Q: What does DFT-PBEsol give for NaBaZnSb [F-43m] (on the lattice of NaBaHgSb)?
A: The average electron effective mass is 0.20 m_e.

Q: What does DFT-PBEsol give for Pb3SSnTe3 [Cm, #8] (remark: doubtful)?
A: The average electron effective mass is 0.13 m_e.

Q: What does DFT-r2SCAN give for Ca3N3Nb [Cmcm, #63] (remark: doubtful)?
A: The average electron effective mass is 0.78 m_e.

Task: estimate the HSEsol result for CH7P7O4 [Pc] (at 3 GPa) (remark: doubtful).
Answer: average electron effective mass 1.81 m_e

Task: estimate the DFT-r2SCAN result for Ga2S3 [I41md, #109] (uniaxial strain ∥ [001]: -2%) (remark: doubtful).
Answer: average electron effective mass 0.32 m_e

Task: estimate the rev-vdW-DF2 result for WTe2 [P-6m2] (-0.5% biaxial strain in the (0001) plane).
Answer: average electron effective mass 0.45 m_e

Task: estimate the SOGGA result for AgAl2CuS4 [I-42m, #121] (under 10 GPa).
Answer: average electron effective mass 0.24 m_e

Q: What does r2SCAN+rVV10 give for K2O7PbTa2 [I4/mmm, #139]?
A: The average electron effective mass is 0.48 m_e.